First-principles data

LAK on r2SCAN geometries predicts that an O atom (bonded to 2 In and 3 Zn; 3.39 Å from the defect) at an O vacancy holding one H (charge +1; as H on metal; the missing O was bonded to 1 In, 1 Ga and 1 Zn; nearest metals Ga at 1.7 Å, Zn at 2.0 Å, In at 2.3 Å, Ga at 2.8 Å and Ga at 3.3 Å) in InGaZnO4 (amorphous, low density, 5.53 g/cm³) (remark: such values missed their lab check; a learned potential made the glass; includes a lasting rearrangement of the glass) has a ¹⁷O quadrupole coupling C_Q (eQV_zz/h) of -1.54 MHz.